Simulation summary

compound & space group & system & functional & remark & result & observed \\
\hline
CaCu2HfO4 & Pnnm & - & HSE06 & - & computed least direct gap 3.99 eV; computed band gap with spin-orbit coupling 3.79 eV & - \\
NiPt3Si & Pmma & - & r2SCAN & the magnetic order is undecided & largest atomic moment 0.29 μB; magnetisation 0.05 T; size of the spin polarisation at Fermi level 17 %; lead of parallel spins over the best other order -1 meV per magnetic atom & - \\
Ti2O3 & C2/c & - & r2SCAN+U & the magnetic order is undecided & largest atomic moment 0.64 μB; magnetisation 0.00 T & - \\
SiSe2 & I-42d & (110)-oriented surface & r2SCAN+rVV10 & - & ionization energy 6.44 eV & - \\
Sc2ZrTi2C4 & C2/m & - & r2SCAN & - & volume 13.2 Å³/atom & - \\
MnPo2 & P-3m1 & - & r2SCAN+rVV10 & - & largest atomic moment 3.86 μB; magnetisation 0.43 T; size of the spin polarisation at Fermi level 57 %; lead of parallel spins over the best other order 98 meV per magnetic atom & - \\
ScIrTe & F-43m & (110)-oriented surface & r2SCAN & - & adsorption energy of whole CH4 in r2SCAN -0.21 eV & - \\
K4Na14Ba9O18 & P4mm & (100)-oriented surface & r2SCAN+rVV10 & a learned potential puts a cut that couldn't be used 0.38 J/m² lower & semilocal electron affinity 0.70 eV; semilocal ionisation energy 2.84 eV & - \\
IrPt8Zn2Al & P4/mmm & (113)-oriented surface & r2SCAN & on (113), O next to Al and Ir, H to Pt & energy of H2O's fragments side by side in r2SCAN -0.87 eV & - \\
CaNb2Ir2 & I4/mmm & - & r2SCAN & - & energy of the cheapest swap of two unlike atoms 2.90 eV & - \\
AlAsO4 & R-3 & - & G0W0@r2SCAN (with r2SCAN's spin-orbit coupling added) & - & computed least direct gap by G0W0 with spin-orbit coupling 5.74 eV; computed excess of the least direct gap over the band gap by G0W0 with spin-orbit coupling 0.36 eV & - \\
WC-type MoN & P-6m2 & - & r2SCAN & - & density 9.06 g/cm³; cohesive energy 5.62 eV/atom; states at Fermi level 0.53 per eV per atom & MoN (hexagonal): density = 9.18 g/cm³ (theoretical density) \\
MoFe6Sn4 & I4/mmm & - & r2SCAN & - & volume 17.6 Å³/atom & - \\
TmAl2Ge2 & P63/mmc & - & r2SCAN & - & volume 20.2 Å³/atom & - \\
Fe2Pd7 & C2/m & (311)-oriented surface & r2SCAN & - & surface energy 1.58 J/m2 & - \\
Pt2ZnAl2Si & I-42d & - & r2SCAN & - & net moment 0.00 μB/atom & - \\
ordered Cu3Ga0.75Al0.25 & Im-3m & (111)-oriented surface & RPBE & on (111), next to Al and Cu & energy of H2's fragments side by side in RPBE 0.44 eV & - \\
Na2Si4O9 & P-1 & - & r2SCAN+rVV10 & - & shear modulus 24 GPa; Young's modulus 58 GPa & - \\
BeGaAsTe & R3m & - & r2SCAN+rVV10 & - & volume 22.5 Å³/atom & - \\
Ag7Au11In2 & Pmm2 & - & r2SCAN & - & net moment 0.00 μB/atom & - \\
Pt2AuAl & P4/nmm & (001)-oriented surface & r2SCAN & - & adsorption energy of F by r2SCAN 0.80 eV & - \\
Li6Ca2Rh6As7 & P-6 & - & r2SCAN+rVV10 & - & energy of formation -0.75 eV/atom & - \\
ordered Ti2Sn0.25Ge1.75SbTe & Cmm2 & - & r2SCAN & - & net moment 0.00 μB/atom & - \\
YMg2Au & Cmcm & (001)-oriented surface & r2SCAN & - & surface energy 1.05 J/m2 & - \\
LaWSbO6 & Pca21 & - & r2SCAN & - & volume 15.3 Å³/atom & - \\
V3Re4N6 & P-6m2 & - & r2SCAN & - & bulk modulus 382 GPa & - \\
KTh2Ga2Ge2N2 & R-3m & - & r2SCAN+rVV10 & the magnetic order is undecided & largest atomic moment 0.07 μB; magnetisation 0.02 T; size of the spin polarisation at Fermi level 11 % & - \\
VW4C5 & P63/mmc & - & r2SCAN & the magnetic order is undecided & largest atomic moment 0.63 μB; magnetisation 0.00 T; size of the spin polarisation at Fermi level 0.00 %; lead of parallel spins over the best other order -1 meV per magnetic atom & - \\
ZrNiSb & F-43m & - & r2SCAN & - & bulk modulus 133 GPa & - \\
ScIn22MoSe30S6 & Cm & - & r2SCAN+rVV10 & - & shear modulus 23 GPa; Young's modulus 59 GPa & - \\
Na4V2O7 & P212121 & - & r2SCAN & - & density 2.70 g/cm³; energy above competing phases 7 meV/atom; cohesive energy 4.99 eV/atom & - \\
TbNi2P & Pnma & - & r2SCAN & - & density 8.82 g/cm³; energy above competing phases 147 meV/atom; states at Fermi level 0.34 per eV per atom & - \\